Calculated properties

We ran transition-state theory on rev-vdW-DF2//r2SCAN+rVV10 (no better than guessing on published processes) on the initial uptake of bis(cyclopentadienyl)dihydridomolybdenum after the inhibitor aniline (100 Pa; a full layer wherever it stays) on clean W(110) vs. a-Si₃N₄, σ(NH₂) = 4.3 nm⁻², σ(NH) = 4.3 nm⁻² (precursor pressure at the surface 10 Pa) (remark: this method missed its lab check on sticking probabilities; first steps on ideal surfaces, not a film's selectivity; one patch of a glass that a learned potential made; the limits are for a further step that takes 1 s or no time; the slab has a lower form; this approach missed its lab check on selectivity; uptake on W(110) may be too high) and found that its lower bound on log10(r_uptake on W(110) / r_uptake on Si₃N₄) at 250 °C is 15.8, its lower bound on log10(r_uptake on W(110) / r_uptake on Si₃N₄) at 350 °C is 11.2, its orders of magnitude by which uptake on W(110) is faster than on Si₃N₄ at 250 °C, upper limit is 18.3 and its orders of magnitude by which uptake on W(110) is faster than on Si₃N₄ at 350 °C, upper limit is 16.2.